crystal  case  method  remark  result
amorphous Al2O3 with 7.2 OH/nm²  reaction [C6H6N]* + GaMe3 → Me* + [C6H6N]GaMe2 (GaMe3 = trimethylgallium) at a full inhibitor layer of aniline (bound by aniline + OH* → C6H6N* + H2O; 4.5 per nm²), less one molecule per cell,, surface cell area 1.11 nm², p = 10 Pa  transition-state theory on r2SCAN+rVV10  not checked against measurements; an unconfirmed saddle; one patch of a glass that a learned potential made; the slab has a lower form; with estimated vibrations  log10 of the net rate per site in s⁻¹ at 150 °C, ignoring competing reactions -8.1; log10 of the net rate per site in s⁻¹ at 250 °C, ignoring competing reactions -7.2; log10 of the net rate per site in s⁻¹ at 350 °C, ignoring competing reactions -6.6
amorphous SiO2 with 4.1 OH/nm²  reaction O-H* + Ru(acac)2(CO)2 → O-Ru(acac)(CO)2* + Hacac (Ru(acac)2(CO)2 = bis(acetylacetonato)dicarbonylruthenium) at a full inhibitor layer of bis(dimethylamino)dimethylsilane (bound by SiMe2(NMe2)2 + H* → SiC4H12N* + C2H7N; 2.1 per nm²), less one molecule per cell,, surface cell area 1.45 nm², p = 10 Pa  transition-state theory on HSE06-D3(BJ)//r2SCAN+rVV10  not checked against measurements; one patch of a glass that a learned potential made; the reference layer relaxed to a lower form; the slab has a lower form; with estimated vibrations  log10 of the net rate per site in s⁻¹ at 150 °C, ignoring competing reactions -10.6; log10 of the net rate per site in s⁻¹ at 250 °C, ignoring competing reactions -9.2; log10 of the net rate per site in s⁻¹ at 350 °C, ignoring competing reactions -8.2
Ru(0001) with 1 ML of H in fcc hollow sites  reaction MoO2Cl2 → MoO2Cl* + Cl*, surface cell area 1.01 nm², p = 10 Pa  transition-state theory on rev-vdW-DF2//r2SCAN+rVV10  this method missed its lab check on sticking probabilities; a lower path may exist; another reaction may be faster; the product can fall back, so it assumes a further step that takes 1 s  log10 of the net rate per site in s⁻¹ at 150 °C, ignoring competing reactions -12.8; log10 of the net rate per site in s⁻¹ at 250 °C, ignoring competing reactions -12.8; log10 of the net rate per site in s⁻¹ at 350 °C, ignoring competing reactions -12.9; log10 of the net rate per site in s⁻¹ at 450 °C, ignoring competing reactions -12.9
amorphous HfO2 with 6.7 OH per nm²  reaction C2H5S* + H* → EtSH at a full inhibitor layer of ethanethiol (bound by EtSH + OH* → C2H5S* + H2O; 3.3 per nm²), 1.19 nm² cell  transition-state theory on rev-vdW-DF2//r2SCAN+rVV10  r2SCAN+rVV10 missed its lab check on layers' densities and losses; one patch of a glass that a learned potential made; the reference surface relaxed to a lower form  log10 of the net rate per site in s⁻¹ at 150 °C, ignoring competing reactions -5.5; log10 of the net rate per site in s⁻¹ at 250 °C, ignoring competing reactions -1.0; log10 of the net rate per site in s⁻¹ at 350 °C, ignoring competing reactions 1.9; log10 of the net rate per site in s⁻¹ at 450 °C, ignoring competing reactions 4.1
amorphous Si3N4 with surface densities of 4.3 NH2 and 4.3 NH per nm²  reaction N-[C2H6ClSi]* + MoCl5 → N-MoCl4* + [C2H6ClSi]Cl at a full inhibitor layer of dichlorodimethylsilane (bound by SiMe2Cl2 + H* → SiC2H6Cl* + HCl; 2.6 per nm²), less one molecule per cell,, surface cell area 1.16 nm², p = 10 Pa  transition-state theory on HSE06-D3(BJ)//r2SCAN+rVV10  not checked against measurements; a structure isn't fully relaxed; from a constrained structure, not a true saddle; its edge-sharing tetrahedra may be unusually reactive; one patch of a glass that a learned potential made; the final products' energy is unknown; the slab has a lower form; with estimated vibrations  log10 of the net rate per site in s⁻¹ at 250 °C, ignoring competing reactions -32.8; log10 of the net rate per site in s⁻¹ at 400 °C, ignoring competing reactions -25.9; log10 of the net rate per site in s⁻¹ at 550 °C, ignoring competing reactions -21.6
W(110)-(2×1)-O (0.5 ML, threefold hollow sites)  reaction HfCp(NMe2)3 → Hf(C5H5)(NMe2)2* + NMe2* (HfCp(NMe2)3 = (cyclopentadienyl)tris(dimethylamido)hafnium), surface cell area 1.13 nm², p = 10 Pa  transition-state theory on r2SCAN+rVV10  this method missed its lab check on sticking probabilities; crowded by its periodic images; no saddle was found; the product can fall back, so it assumes a further step that takes 1 s  log10 of the net rate per site in s⁻¹ at 150 °C, ignoring competing reactions 4.1; log10 of the net rate per site in s⁻¹ at 250 °C, ignoring competing reactions 2.6; log10 of the net rate per site in s⁻¹ at 350 °C, ignoring competing reactions -1.0; log10 of the net rate per site in s⁻¹ at 450 °C, ignoring competing reactions -3.7
amorphous Ta2O5 with 4.7 OH per nm²  reaction O-H* + MoO2Cl2 → O-MoO2Cl* + HCl, 1.27 nm² cell, gas at 10 Pa  transition-state theory on r2SCAN+rVV10  this method missed its lab check on sticking probabilities; a higher saddle may lie on the way; a lower path may exist; a proton moves first, over the path's highest saddle; includes a surface proton's move; one patch of a glass that a learned potential made; other bonds change too; the slab has a lower form; with estimated vibrations  log10 of the net rate per site in s⁻¹ at 150 °C, ignoring competing reactions 4.3; log10 of the net rate per site in s⁻¹ at 250 °C, ignoring competing reactions 4.2; log10 of the net rate per site in s⁻¹ at 350 °C, ignoring competing reactions 4.2; log10 of the net rate per site in s⁻¹ at 450 °C, ignoring competing reactions 4.1
clean TiN(100)  reaction EtOH → C2H5O* + H* (by C-H scission, on the surface's metal atoms; EtOH = ethanol), surface cell area 1.16 nm², p = 10 Pa  transition-state theory on optB88-vdW//r2SCAN+rVV10  r2SCAN+rVV10 missed its lab check on sticking probabilities; assumes that the H is carried off; with estimated vibrations  log10 of the net rate per site in s⁻¹ at 150 °C, ignoring competing reactions -10.0; log10 of the net rate per site in s⁻¹ at 250 °C, ignoring competing reactions -8.0; log10 of the net rate per site in s⁻¹ at 350 °C, ignoring competing reactions -6.7; log10 of the net rate per site in s⁻¹ at 450 °C, ignoring competing reactions -5.7